Simulation summary

With r²SCAN+rVV10 shifted to the HSE06 gap, we obtain for the cesium actinium scandium telluride Cs2AcScTe4 (#10) a calculated onset energy in excess of the band gap E_g of 0.44 eV, an absorption threshold for vertical transitions at α = 10 μm⁻¹ of 2.58 eV, an α_dir(589 nm) of 0.11 per μm and an ideal solar conversion efficiency of a 0.5 micron thick PV cell without phonon-assisted absorption of 13.6 %.